Simulation summary

Task: estimate the DFT-r2SCAN result for a Ga atom (bonded to 4 O; to 5 O without the defect; 2.24 Å from the defect) at an O vacancy holding one H (charge -1; as H on metal; the missing O was bonded to 1 In, 2 Ga and 1 Zn; nearest metals Ga at 2.0 Å, Zn at 2.0 Å, Ga at 2.2 Å, In at 2.4 Å and Zn at 3.3 Å) in amorphous InGaZnO4 (remark: such values missed their lab check; a learned potential made the glass; it may ionize in a larger cell; metals trap two of the electrons, and in HSE06 such forms are almost never as stable as charge +1).
Answer: C_Q (e²qQ/h) of ⁷¹Ga 18.6 MHz and EFG asymmetry parameter η 0.48